First-principles data

bare Mo(110), band of the O-H stretch of OH bonded to three Mo (one mode per cell) at the reacting site before the step OH* → O* + H* (earlier: OH is adsorbed alone), 1.1 nm² cell
functional: PBEsol
remark: not checked against measurements
integrated IR absorption intensity per cell, polarised along the surface normal: 43 km/mol

α-cristobalite SiO<sub>2</sub>(101) with a single-silanol density of 4.9 nm⁻², band of the C-C stretch of CH bonded to two C and Hf (the higher in wavenumber of 2 such; 2 modes per cell) at the reacting site before the step O-Hf(C5H5)(NMe2)(OH)* + H2O → O-Hf(C5H5)(OH)2* + HNMe2 (earlier: HfCp(NMe2)3 binds at O-H and loses NMe2 as HNMe2, then H2O replaces the grafted group's NMe2 with OH, releasing HNMe2), 1.6 nm² surface cell
functional: PBEsol
remark: not checked against measurements
integrated IR absorption intensity per cell, polarised along the surface normal: 0.0 km/mol

hydroxylated monoclinic HfO<sub>2</sub>(-111) with terminal and bridging OH densities of 2.3 and 2.3 nm⁻² respectively, band of the antisymmetric deformation of CH3 bonded to Al (2 modes per cell) at the reacting site after the step O-H* + AlMe3 → O-AlMe2* + CH4, 1.3 nm² surface cell
functional: rev-vdW-DF2
remark: not checked against measurements; the product may have lower forms
integrated IR absorption intensity per cell, polarised along the surface normal: 0.5 km/mol

otherwise H-covered Si(110), band of the umbrella of CH3 bonded to Si (one mode per cell) at the reacting site after the step SiH3CH3(g) → SiH3* + CH3* (at two bonded surface atoms (bare Si and bare Si)), 1.3 nm² cell
functional: rev-vdW-DF2
remark: not checked against measurements; the product may have lower forms
integrated IR absorption intensity per cell, polarised along the surface normal: 4.5 km/mol

bare Ru(0001) surface, band of the antisymmetric C-H stretch of CH3 bonded to three Ru (2 modes per cell) at the reacting site after the step OMe* → O* + CH3* (earlier: OMe is adsorbed alone), 1.0 nm² surface cell
functional: rev-vdW-DF2
remark: not checked against measurements; the product may have lower forms
integrated IR absorption intensity per cell, polarised along the surface normal: 0.0 km/mol

otherwise Cl-terminated Ge(001)-2×1, band of the bend of GeH bonded to three Ge (2 modes per cell) at the reacting site after the step SiH4(g) → SiH3* + H* (at the two atoms of one dimer (bare Ge and bare Ge)), 2.6 nm² surface cell
functional: PBEsol
remark: not checked against measurements; the product may have lower forms; rough, from few k-points
in-plane IR intensity per cell (x + y): 860 km/mol

β-Si<sub>3</sub>N<sub>4</sub>(0001) with surface densities of 6.0 nm⁻² for NH<sub>2</sub> and 6.0 nm⁻² for NH, band of the rock of NH2 bonded to Si (mixed with the bend of NH bonded to two Si; the lower in wavenumber of 2 such; one mode per cell) at the reacting site before the step N-MoF5* + N2H4 → N-MoF4(NHNH2)* + HF (earlier: MoF6 binds at N-H and loses F as HF; one surface proton had also moved), 1.5 nm² surface cell
functional: r2SCAN+rVV10
remark: not checked against measurements
integrated IR absorption intensity per cell, polarised along the surface normal: 0.5 km/mol

bare (0001) surface of α-Al<sub>2</sub>O<sub>3</sub>, band of the Si-O stretch of O bonded to three Al and Si (mixed with the symmetric Al-O stretch of O bonded to three Al and Si; one mode per cell) at the reacting site after the step SiMe3(NMe2) → SiMe3* + NMe2*, 1.4 nm² surface cell
functional: PBEsol
remark: not checked against measurements; other bonds also changed, which the equation doesn't show; the product may have lower forms; less sure, as it couples to atoms that were held; rough, from few k-points
in-plane IR intensity per cell (x + y): 83 km/mol

a-InGaZnO<sub>4</sub> (6.9 OH/nm²), band of the rock of CH3 bonded to C (mixed with the C-C stretch of CH3 bonded to C; the 3rd highest in wavenumber of 3 such; 2 modes per cell) at the reacting site before the step O-H* + O-SiH2(NHtBu)* → (O)2SiH2* + tBuNH2 (earlier: SiH2(NHtBu)2 binds at O-H and loses NHtBu as tBuNH2), 1.2 nm² surface cell
functional: PBEsol
remark: not checked against measurements; one small patch, and a learned potential made the glass
integrated IR absorption intensity per cell, polarised along the surface normal: 1.1 km/mol

otherwise clean Si0.75Ge0.25(001)-2×1, band of the bend of SiH bonded to three Si (2 modes per cell) at the reacting site before the step Cl* + H* → HCl(g) (at neighbouring atoms of two dimers in one row (Si-Cl and Si-H)), 2.4 nm² surface cell
functional: r2SCAN+rVV10
remark: not checked against measurements
integrated IR absorption intensity per cell, polarised along the surface normal: 0.0 km/mol

bare Cu(111), band of the antisymmetric Ru-C stretch of CH bonded to two C and Ru (2 modes per cell) at the reacting site after the step RuCp2 → Ru(C5H5)* + C5H5*, 0.9 nm² cell
functional: rev-vdW-DF2
remark: not checked against measurements; the product may have lower forms
integrated IR absorption intensity per cell, polarised along the surface normal: 0.1 km/mol

bare bixbyite In<sub>2</sub>O<sub>3</sub>(111), band of the skeletal bend at Mo bonded to Cl and three O (mixed with the skeletal bend at In bonded to six O; one mode per cell) at the reacting site after the step MoO2Cl2 → MoO2Cl* + Cl*, 1.8 nm² surface cell
functional: r2SCAN+rVV10
remark: not checked against measurements; other bonds also changed, which the equation doesn't show; noisy force constants; the product may have lower forms
integrated IR absorption intensity per cell, polarised along the surface normal: 0.0 km/mol